Computed values

[HSE] Cd₆SSe₂Te₃ [C222], neutral cadmium vacancy defect (next to 2 Se and 2 Te), 24-atom cell, from the pure elements (remark: doubtful: it includes the strain energy of another functional's geometry): formation energy = 2.97 eV
[r²SCAN+SOC] ZrHf₅C₃N₃ [Amm2], neutral carbon vacancy defect (next to 6 Hf), 24-atom cell, from the pure elements (remark: doubtful: it includes the strain energy of another functional's geometry): formation energy = 2.15 eV
[HSE] copper silver antimonide CuAgSb₂ [Pm]: density of states within about 0.4 eV of the Fermi level = 0.342 states/eV per atom
[HSE] francium rubidium gallium fluoride Fr₂RbGaF₆ [Fm3̄m], neutral rubidium-on-francium antisite defect, 30-atom cell, from the pure elements (remark: doubtful: it includes the strain energy of another functional's geometry): formation energy = -0.05 eV
[HSE] MgMnHfSe4 [Imma], neutral Hf vacancy, 28-atom cell: net spin moment of the cell = 0.398 μB, largest spin moment on one atom = 4.166 μB
[r²SCAN+rVV10] YSc4In2N7 [C2/m]: theoretical widest gap near the Fermi level = 1.254 eV, theoretical gap between filled and empty levels = 1.254 eV
[PET-OMAD-S (machine-learned potential)] PbSnK₄Se₂Te₂ [Pm]: bulk modulus = 14 GPa
[HSE] copper germanide CuGe [P6₃/mmc], (112̄0) slab, 11.3 Å film: work function = 4.59 eV
[r²SCAN+D3(BJ)-ATM] Ac₂SiBr₂ [P3̄m1], atomically thin sheet, 3 layers: electron affinity = 4.07 eV
[r²SCAN] ordered Sn₀.₁₂₅Ge₀.₇₅Si₀.₁₂₅ [R3], neutral tin vacancy defect, 32-atom cell: density of states within about 0.4 eV of the Fermi level = 0.244 states/eV per atom
[HSE] ordered WS₁.₅Te₀.₅, atomically thin sheet: theoretical widest gap near the Fermi level = 2.111 eV, theoretical gap between filled and empty levels = 2.111 eV
[r²SCAN] intermetallic ZnInSn(110) surface [F4̄3m], 9.3 Å film: work function = 4.16 eV
[optPBE-vdW] Pt4Cu5Al [P-1]: density of states within about 0.4 eV of the Fermi level = 0.380 states/eV per atom
[EV93] palladium cobalt nickel germanide PdCo₂NiGe₂ [P3m1], (112̄0) slab, 8.0 Å film: theoretical band gap = 0.00 eV
[SevenNet-0 (machine-learned potential)] intermetallic WPt₆Ni [P4/mmm], neutral nickel vacancy defect, 32-atom cell, from the pure elements: formation energy = 0.63 eV
[GGA-PBEsol] Pd5Se [C2/m], (100) surface, 7.7 Å film: density of states within about 0.2 eV of the Fermi level = 0.892 states/eV per atom
[vdW-DF-cx] Mo₂WS₅Te [Cm], atomically thin sheet, 2 layers (remark: doubtful): ionization potential = 4.42 eV
[WC] potassium arsenide KAs [P2₁2₁2₁], (001) slab, 5.8 Å film (remark: doubtful: it includes the strain energy of another functional's geometry): surface energy = 0.23 J/m²
[GGA-PBEsol] zirconium rhodium arsenide Zr₆RhAs₂ [P31m], neutral zirconium vacancy defect (13-fold site), 27-atom cell: density of states within about 0.4 eV of the Fermi level = 0.866 states/eV per atom
[BEEF-vdW] nickel tungsten oxide NiWO₄ [P2₁/c], (010) slab, 9.3 Å film: largest spin moment on one atom = 1.571 μB
[r²SCAN+SOC] strontium niobium oxide Sr₃Nb₄O₁₂ [Im3̄], substitutional hafnium impurity at the niobium site, 1 in 8: substitution energy = -2.32 eV
[EV93] intermetallic MnPt₄Ni₅(110) surface [P4/m], 8.4 Å film: density of states within about 0.2 eV of the Fermi level = 1.233 states/eV per atom, largest spin moment on one atom = 3.594 μB
[HSE] CdCa₃O₂S₂ [Pmm2]: density = 3.640 g/cm³, mean distance to the nearest neighbour = 2.359 Å, lattice constant a = 3.852 Å, lattice constant b = 4.579 Å, lattice constant c = 8.503 Å, mean distance from Ca to its nearest neighbour = 2.278 Å
[r²SCAN] hafnium zirconium titanium nitride HfZrTi₂N₄ [P4mm], (110) slab, 11.0 Å film: work function = 2.27 eV
[r²SCAN+SOC] YSc5S6 [C2/m], (010) surface, 16.5 Å film: work function = 2.95 eV
[r²SCAN+D3(BJ)-ATM] barium lanthanum niobium oxide Ba₂LaNbO₆ [C2/m], substitutional phosphorus impurity at the oxygen site (5-fold site), 1 in 24: net spin moment of the cell = 1 μB, largest spin moment on one atom = 0.501 μB
[PET-OMat-S (machine-learned potential)] CdPb₃S₂Se₂ [R3̄m]: elastic constant C44 = 23.93 GPa, Poisson's ratio (Hill average) = 0.354, longitudinal speed of sound in a polycrystal = 3.170 km/s, transverse speed of sound in a polycrystal = 1.508 km/s, elastic Debye temperature = 168.8 K
[GGA-PBEsol] barium iron indium oxide Ba₃Fe₂InO₉ [P3̄m1], substitutional copper impurity at the iron site, 1 in 4: density of states within about 0.4 eV of the Fermi level = 0.333 states/eV per atom, spin polarisation near the Fermi level = -5.31 %, net spin moment of the cell = 9.403 μB, largest spin moment on one atom = 2.367 μB
[PET-MAD-S 1.6 (machine-learned potential)] Al₂Ga₃P₄Sb [Cm]: volume = 21.9 Å³ per atom
[GGA-PBEsol] GaIn₂B₇N₁₀ [P1] (remark: doubtful: it relaxed to a cell whose proportions differ from the given one's by over 8%): energy of mixing from InGa4N5 and InB4N5 in the Cm structure = 55.15 meV/atom, hole mass (harmonic mean over directions) = 1.184 m_e
[GGA-PBEsol] intermetallic MgAu₈Al₂ [P1̄]: density of states within about 0.4 eV of the Fermi level = 0.235 states/eV per atom
[r²SCAN] intermetallic MnCoSn₄(100) surface [I422], 12.9 Å film (remark: doubtful): work function = 4.21 eV